Calculated properties

Formula  System  Functional  Remark  Mean bond distance of OH bridging 2 cations on the side with the lower vacuum level [Å]  Mean q_Bader of OH bound to 2 cations (face with lower E_vac) [e]
free-standing β-Ga2O3 (010) slab (C2/m phase) with 10 cation layers  orientation given for a 12.2 × 3.0 × 5.8 Å bulk cell, each surface carrying 2 adsorbed H2O per 69 Å²  r2SCAN+rVV10  not checked against measurements; sensitive to the arrangement of H  1.94  -0.64